First-principles data

When ordered Rb0.5Na0.5BeF3 in P21 is calculated with TASK, the excess of the minimum direct energy gap over Eg (DFT, TASK functional) is 0.00 eV.
We ran TASK on delafossite AgCoO2 in R-3m and found that its excess of the minimum direct energy gap over Eg (DFT, TASK functional) is 0.19 eV.
When YAlO3 in I4/mcm is calculated with TASK, the excess of the minimum direct energy gap over Eg (DFT, TASK functional) is 0.04 eV.
We ran TASK on PbO2 (lead(IV) oxide) in P-3m1 and found that its excess of the minimum direct energy gap over Eg (DFT, TASK functional) is 0.10 eV.
We ran TASK on CaZr(BO3)2 (calcium zirconium borate) in R-3 and found that its excess of the minimum direct energy gap over Eg (DFT, TASK functional) is 0.00 eV.
We ran TASK on AgCSO3F3 (AgOTf) in R-3 and found that its excess of the minimum direct energy gap over Eg (DFT, TASK functional) is 0.56 eV.
When CdCN2 (cadmium cyanamide) in R-3m is calculated with TASK, the excess of the minimum direct energy gap over Eg (DFT, TASK functional) is 0.64 eV.
We ran TASK on LiNbF6 (lithium hexafluoroniobate) in R-3 and found that its excess of the minimum direct energy gap over Eg (DFT, TASK functional) is 0.03 eV.
When MgMoN2 in P63/mmc is calculated with TASK, the excess of the minimum direct energy gap over Eg (DFT, TASK functional) is 0.98 eV.
We ran TASK on LiYS2 in R-3m and found that its excess of the minimum direct energy gap over Eg (DFT, TASK functional) is 1.03 eV.
We ran TASK on TlCdBr3 in Pnma and found that its excess of the minimum direct energy gap over Eg (DFT, TASK functional) is 0.03 eV.
We ran TASK on BaHgO2 in P63/mmc and found that its excess of the minimum direct energy gap over Eg (DFT, TASK functional) is 0.50 eV.
We ran TASK on delafossite AgAlO2 in R-3m and found that its excess of the minimum direct energy gap over Eg (DFT, TASK functional) is 1.62 eV.
When YZrF7 in P21 is calculated with TASK, the excess of the minimum direct energy gap over Eg (DFT, TASK functional) is 0.00 eV.
We ran TASK on Na2CdCl4 in Pbam and found that its excess of the minimum direct energy gap over Eg (DFT, TASK functional) is 0.02 eV.
We ran TASK on LiAuB2S5 in C2221 and found that its excess of the minimum direct energy gap over Eg (DFT, TASK functional) is 0.02 eV.